Computed values

At the r2SCAN level, an O atom (bonded to 1 In, 1 Ga and 1 Zn; to 2 In, 1 Ga and 1 Zn without the defect; 3.75 Å from the defect) at an O vacancy holding one H (charge -1; as H on metal; the missing O was bonded to 2 In, 1 Ga and 1 Zn; nearest metals Zn at 1.7 Å, Ga at 1.7 Å, In at 2.0 Å, In at 2.3 Å and Zn at 3.2 Å) in InGaZnO<sub>4</sub> (amorphous, quench rate = 3 K/ps) (remark: not checked against measurements; a learned potential made the glass; it may ionize in a larger cell; metals trap two of the electrons, and in HSE06 such forms are almost never as stable as charge +1; without the cell's charged background, about 0.2 eV higher per unit of positive charge; with the core hole its sign may differ) shows an initial-state O 1s binding-energy shift (relative to its element's mean in the defect-free film) of -0.10 eV and an initial-state O 1s binding-energy shift (relative to the same atom without the defect) of -0.30 eV.